DFT results

Crystal, Symmetry, System, Method, Result
In2CS, I-42d, +3% uniaxial strain along [110], r2SCAN, electron effective mass 0.09 mₑ
monoclinic W₃Ta₂NbAl₂, Pm, -, HSE12s, mean atomic volume 16.2 Å^3/atom